DFT results

r²SCAN gives LaYMgO₄ [Cmcm, #63] a total magnetic moment per atom of 0.0 μB/atom.

r²SCAN predicts that NaOsSiO₅ [C2/c, #15] has a computed energy band gap of 1.1 eV.